MnFe<sub>3</sub>PdNi<sub>3</sub> [P4mm], uniaxially strained by +1% along [110], zero transverse strain by PBE => density of states within about 0.2 eV of the Fermi level 0.771 states/eV per atom, spin polarisation near the Fermi level -54.05 %, largest spin moment on one atom 3.504 μB, energy relative to the unstrained cell 0.819 meV/atom, uniaxial stress, positive in tension 2.175 GPa